First-principles data

Calculations on Si: the Si(001) surface with 1 B, 1 Cl and 4 H added, structure e9f254 with PBEsol yield an energy referenced to the starting point of -0.53 eV.